- Li5Ga4Al11O10N10 in Pmc21: HSE06 net magnetization 0.00 Bohr magnetons per atom
- Ba2Pd5Ge4 in Cmce: r²SCAN net magnetization 0.00 Bohr magnetons per atom